First-principles data

(110)-oriented Nb2Co3Cu surface (Ama2), 8.5 Å thick film / HSE12s (remark: doubtful: it includes the strain energy of another functional's geometry) / surface formation energy: 2.10 J/m^2
(100)-oriented TaRh surface (Pmma), 6.8 Å thick film / PBEsol+SOC / surface formation energy: 2.64 J/m^2